| crystal | space group | theory | remark | energy relative to the composition-weighted average of Ni₂Al₃ and Cu₂Al₃ in their I4/mmm forms [meV/atom] |
|---|---|---|---|---|
| Al₃NiCu | Cmcm, No. 63 | PBEsol | doubtful: the cell and its end members may not have kept one structure | 23.85 |